According to r2SCAN+rVV10, Cs3Pr2TbTe6 (C2/m) has a nearest neighbours (Tb–Te) of 3.12 Å, a nearest neighbours (Pr–Te) of 3.21 Å and a nearest neighbours (Cs–Te) of 3.77 Å.
According to HSE06, InVCl2F (P4/mmm) has a sizes of the largest moments within atomic spheres (V) of 2.21 μB.
At the r2SCAN+U level, Cd2Mn2O7 (P-1) shows a formation energy of -1.39 eV/atom.
According to r2SCAN+rVV10, Rb4In2S5 (P-1) has a volume of 31.1 Å³/atom.
At the r2SCAN+rVV10 level, BaZrSeS2 (P4/mmm) shows an energy above hull of 59 meV/atom, a cohesive energy of 5.45 eV/atom and a density of 4.68 g/cm³.
At the r²SCAN level, Zr3RhPd2 (Cmmm) shows a mean Bader charge (Zr) of 1.51 e, a mean Bader charge (Rh) of -1.79 e and a mean Bader charge (Pd) of -1.37 e.
According to r²SCAN, Mg2AgSn (P4/mmm) has a shear modulus of 12.3 GPa, a Young's modulus of 34.4 GPa, a Poisson ratio of 0.40, a density of 5.48 g/cm³, a hydrostatic bulk modulus of 55.8 GPa and a universal anisotropy index of 0.99.
At the r2SCAN+rVV10 level, Cs6CdS4 (P6_3mc) shows a formation energy of -1.28 eV/atom.
At the r²SCAN level, Sc2Ag8Zn (C2/m) shows a reflectance (450 nm) of 48 %, a reflectance (550 nm) of 52 %, a reflectance (633 nm) of 54 % and a reflectance (650 nm) of 55 %.
At the r2SCAN+rVV10 level, ordered Mg0.4Cd0.2Zn0.4Te (I-4m2) shows a bulk modulus of 44 GPa.
At the r²SCAN level, Ti3Ta (Pmm2) shows a mean Bader charge (Ti) of 0.54 e and a mean Bader charge (Ta) of -1.61 e.
At the r2SCAN+U+rVV10 level, Rb2CrBrCl3 (Aea2) shows a site moments (Cr) of 3.47 μB.